First-principles data

the reaction CoCp(CO)2(g) + 12 H2O(g) → Co(s) + 7 CO2(g) + 29/2 H2(g) was studied in r²SCAN+rVV10//rev-vdW-DF2 (remark: this method missed its lab check, putting depositions too far uphill), where its E_elec(products) − E_elec(reactants) equals 5.05 eV, its reaction free energy at 200 °C with each gas at 1 bar equals -1.53 eV, its reaction free energy at 300 °C with each gas at 1 bar equals -2.38 eV and its reaction free energy at 400 °C with each gas at 1 bar equals -3.27 eV.

The recoil ejection of O from the surface of Ru(0001), with a quarter layer of O in hcp hollows (2×2) (highest-lying O (3 O-Ru bonds to the surface) kicked 25° from the outward normal at a random open azimuth, 1.01 nm² in-plane cell, 0 K) was studied in r2SCAN (remark: this method missed its lab check on differences between elements' cohesive energies), where its unrelaxed binding energy of O (cost of removal as a neutral atom, all atoms fixed) equals 5.98 eV.

Within r2SCAN, an Al vacancy defect in rhombohedral AlLaO₃ (net magnetization 1 μB (q = 0), 0 μB (q = -1)) (remark: the same atoms are lower as another defect; one charge is never the lowest (negative U); the spin is unsure; such values missed their lab check) is found to have an effective phonon frequency ħΩ for charge state 0 in the 0/-1 configuration coordinate diagram of 19 meV, a reorganisation energy λ for q = -1, starting at the q = 0 equilibrium geometry of 1.30 eV, a Huang–Rhys factor S for relaxation in charge state -1 from the geometry of charge state 0 of 41, an effective phonon frequency ħΩ for charge state -1 in the 0/-1 configuration coordinate diagram of 27 meV and a PL FWHM (0 K, electron capture, initial charge 0) of 0.49 eV.

Within HSE06, La on Ca's site next to a vacancy of F in CaF2 (Fm-3m) (in its lowest form at each charge) (remark: the supercell may bias an open shell's anisotropy; not checked against measurements) is found to have a biaxial strain coefficient of the defect formation energy ((001) plane, tensile positive), lowest value over all orientations, charge state -1, Fermi energy at the valence-band edge of -152 meV/%, a biaxial strain coefficient of the defect formation energy ((001) plane, tensile positive), highest value over all orientations, charge state -1, Fermi energy at the valence-band edge of -143 meV/%, a dE_f/dε for uniaxial stress ∥ [110] (ε > 0 in tension, q = -1, EF = E_VBM, min. over orientations) of -39 meV/% and a maximum strain derivative of the defect formation energy over orientations, uniaxial tension along [110], charge state -1, Fermi level at the VBM of -35 meV/%.

Within r2SCAN, an ordered alloy with Mg on 1 of 16 Ge sites in Ge (Fd-3m) (neutral Ge15Mg cell of symmetry F-43m, in tension along [111], other stresses relaxed) is found to have a shortest Ge–Ge bond length at peak stress among bonds present in the unstrained crystal of 2.44 Å, a length of the longest original Ge–Ge bond at the stress maximum of 2.98 Å, a smallest germanium–magnesium separation at maximum stress between atoms that were neighbours at zero strain of 2.67 Å and a maximum Ge–Mg bond length at peak stress (bonds as defined in the unstrained crystal) of 2.75 Å.

Within HSE06 + transition-state theory with r²SCAN prefactors, interstitial hydrogen in amorphous indium gallium oxide (In:Ga = 1:2) (S5 (180-atom structural model)) (remark: a learned potential made the glass; the activation energy is too high, to judge by measurements) is found to have a log10 of the pre-exponential factor of the diffusion coefficient in cm²/s, q = +1, from 100 to 400 °C of -0.4.

Within RPBE, an ordered alloy with Ta substituting for 1 of 16 Cu atoms in Cu (Fm3̄m) (neutral Cu₁₅Ta cell, space group Im-3m) is found to have a mean a-axis lattice parameter in terms of the host cell of 3.719 Å.

gold diffusion in bulk face-centered cubic rhodium was studied in RPBE (remark: the same calculation in r2SCAN missed its lab check), where its E(substitutional Au) − E(most stable Au state there) equals 0.00 eV and its ΔE(Au_Rh–V_Rh) vs. the lowest-energy Au configuration there equals 1.46 eV.

He at an interstitial site in AlN₂Ti (I4₁/amd) (alternative low-energy configuration, He coordinated to 1 Al and 2 N, 0.95 Å from the closest Al site of the defect-free lattice) was studied in r2SCAN, where its He vibrational energy ħω (lowest of three modes, frozen host lattice) equals 61 meV, its ħω_2 of He in the frozen host (ω1 ≤ ω2 ≤ ω3) equals 114 meV and its energy of the highest of the three local vibrational modes of He in a frozen host lattice equals 146 meV.

Within r2SCAN, an O atom (bonded to 2 In and 1 Ga; 3.19 Å from the defect) at an O vacancy with one H 2.3 Å away (charge -1; as H on metal; the missing O was bonded to 2 In and 2 Zn; the metals nearest to the vacant site are Zn at 1.6 Å, In at 1.8 Å, Zn at 1.9 Å, In at 2.3 Å and Ga at 3.4 Å) in amorphous InGaZnO₄ generated with a cooling rate of 270 K/ps (remark: such values missed their lab check; a learned potential made the glass; it may ionize in a larger cell; metals trap two of the electrons, and in HSE06 such forms are almost never as stable as charge +1) is found to have a C_Q(¹⁷O) of 4.49 MHz and an EFG asymmetry parameter η of 0.38.

Within LC-ωPBE-D3(BJ)/SMD//B3LYP-D4, the aqueous cleavage of the Si-O bond of Si(OH)3-OAs(OH)2 (a cluster model of arsenic-doped oxide) by F⁻ with NH4⁺ (3 more waters included explicitly, 1 mol dm⁻³ etchant with its components already associated, proceeds associatively) (remark: this method missed its lab check) is found to have a free energy of the pre-reaction complex with respect to the isolated reactants at 25 °C of 7.1 kJ mol⁻¹, a relative Gibbs energy of TS1 (Si-F formation, 25 °C, separated reactants taken as zero) of 40.3 kJ mol⁻¹, a ΔG of the adduct intermediate with respect to the separate reactants at 25 °C of 25.8 kJ mol⁻¹, a Gibbs energy of the Si–O cleavage transition state (TS2) at 25 °C measured from the reactants at infinite separation of 51.8 kJ mol⁻¹ and a Gibbs free energy of the product complex relative to the separated reactants at 25 °C of 30.8 kJ mol⁻¹.

Within r2SCAN, substoichiometric polar Pca2_1 Hf₀.₅Zr₀.₅O₂ with uncompensated oxygen vacancies occupying 1.56% of the O sublattice ((111) epitaxial film, biaxial strain of 0%, alloy modelled by one Hf₁₆Zr₁₆O₆₃ SQS, spatially uniform switching via a tetragonal structure) (remark: the same calculation in r2SCAN+rVV10 missed its lab check; real films switch at far lower fields) is found to have an intrinsic coercive field from max. dE/dP along the path, forward switching of 14.2 MV/cm and an intrinsic Ec from the steepest slope of the path (backward) of 13.9 MV/cm.

Within RPBE//r²SCAN+rVV10, a rearranged form of bare β-Si3N4(0001), after adsorbing 4.7 HF per nm² (1.50 nm² cell) (remark: a rebuilt layer, which a real surface needn't reach) is found to have a shift of the vacuum level from the unmodified surface, relative to the potential deep in the slab of -0.24 eV.

Within r²SCAN on HSE06 geometries, a complex of Si-site Ti and a C interstitial in 4H-CSi (P6₃mc) (4H polytype, charge +1, spin 1/2, on the quasi-cubic site of Si, about Cs symmetry, nucleus: Si with 4 C at 1.78 to 1.86 Å, 2.79 Å from the atom with the most spin) (remark: this charge is never the stable one; the isotropic part lacks core polarization) is found to have an A_iso(²⁹Si) of -62.2 MHz and an anisotropic HF interaction constant b for ²⁹Si (defined by A∥ = a + 2b) of -11.5 MHz.

The band of the bend of CH bonded to two C and Mg (mixed with the C-C stretch of CH bonded to two C and Mg; the highest in wavenumber of 4 such; 2 modes per cell) at the reacting site after the step O-SiMe3* + MgCp2 → O-Mg(C5H5)* + Si(C5H5)Me3 (earlier: SiMe3(NMe2) binds at O-H and loses NMe2 as HNMe2) on α-cristobalite SiO₂(101) with a single-silanol density of 4.9 nm⁻² (cell covering 1.6 square nanometres) was studied in r²SCAN+rVV10 (remark: the product may have lower forms), where its contribution of the assigned motion to the band equals 78 %.

Within harmonic transition-state theory on rev-vdW-DF2, the reaction MoCl5* + Si* → MoCl4* + SiCl* on Mo/Si-terminated tetragonal MoSi2(110) (remark: this method missed its lab check on barriers) is found to have a lg(kf/s⁻¹) at 200 °C, site-normalised, unit coverages of 5.0, a lg(kf/s⁻¹) at 300 °C, site-normalised, unit coverages of 6.4, a lg(kf/s⁻¹) at 400 °C, site-normalised, unit coverages of 7.4 and a log₁₀(k_−1/s⁻¹), reverse step, per site with θ = 1 for each reacting adsorbate, T = 300 °C of 4.6.